{"formula": "Mo_3 on clean IrO₂(110)", "case": "lowest flat-lying form", "xc": "r²SCAN+rVV10", "remark": "may include a change of the surface itself; the thin slab distorts", "shortest Mo-Mo distance in the cluster [Å]": 2.24, "distance to the nearest surface O atom [Å]": 1.96, "total Bader charge of the cluster [e]": 3.21, "μ_spin(cluster), Hirshfeld [Bohr magnetons]": 0.9, "E_adh (vs. isolated cluster at its as-adsorbed geometry, positive if bound) [eV]": 12.98}